1. Ru(0001) surface covered by disordered RuO2 with 3.8 OH/nm² (Ru native-oxide model), reaction HfCl4 → HfCl3* + Cl*, 1.57 nm² cell: RPBE//r²SCAN+rVV10 (remark: not checked against measurements; a structure isn't fully relaxed; its electronic state is in doubt; one patch of a glass that a learned potential made) final-state energy with products adsorbed, relative to reactants at infinite separation 0.19 eV
2. loss of one H atom from adsorbed CHOH to the Al/Rh-terminated RhAl(110) surface, leaving HCO* and H*: r²SCAN+rVV10//rev-vdW-DF2 (remark: not checked against measurements) ΔE_rxn (species adsorbed separately) -0.82 eV
3. porous organosilicate glass (SiCOH) with two methyl groups to three Si (modelled as Si27C18O45H54), reaction Si-O + H2 → Si-H + H-O of one molecule with one Si-O bond, at one 1.63 Å bond picked as typical, with the attacked Si bonded to 3 O and 1 C, and the leaving O to 2 Si at an angle of 133° to the bond: rev-vdW-DF2 on r²SCAN+rVV10 geometries (remark: the same calculation in r2SCAN+rVV10 missed its lab check on reaction energies; the glass is a bond-switching model) energy of the product minus that of the free molecule plus the empty glass 1.23 eV
4. reaction Mo(C6H6)* → Mo(cyclo[CCHCHCHCHCH])* + H* on Si-terminated hexagonal MoSi2(10-11): RPBE//rev-vdW-DF2 (remark: this method puts whole depositions too far uphill) ΔE_rxn (species adsorbed separately) 0.45 eV
5. amorphous SiBCN with 8% H (modelled as Si28B24N54C8H10), reaction B-C + H2 → B-H + H-C of one molecule with one B-C bond, at one 1.72 Å bond picked for a low transition state, with the attacked B bonded to 1 N and 2 C, and the leaving C to 4 B at angles of 87°, 109° and 119° to the bond: r²SCAN on r²SCAN+rVV10 geometries (remark: the same calculation in r2SCAN+rVV10 missed its lab check on reaction energies; the glass is a bond-switching model; this glass's gap and easiest reactions may be those of defects) energy of the product minus that of the free molecule plus the empty glass -0.89 eV
6. reaction Ta(N(CH3)2)(NH3)* → Ta(HN(CH3)2)(NH2)* on N-terminated ε-TaN(10-11): rev-vdW-DF2 (remark: this method puts whole depositions too far uphill) ΔE_rxn (species adsorbed separately) -0.23 eV
7. loss of one N atom from adsorbed CH3N to the Al/Ir-terminated IrAl(110) surface, leaving CH3* and N*: RPBE//rev-vdW-DF2 (remark: not checked against measurements) ΔE_rxn (species adsorbed separately) 0.67 eV
8. Langmuir–Hinshelwood reaction between C6H6* and O* giving cyclo[CCHCHCHCHCH]* and OH* on Mo(321): rev-vdW-DF2 (remark: not checked against measurements) ΔE_rxn (species adsorbed separately) 0.59 eV